DFT results

Calculations on SiGe (P6_3mc) (-3% biaxial strain in the (0001) plane) with PBE0 yield a calculated direct gap Eg,dir of 1.933 eV.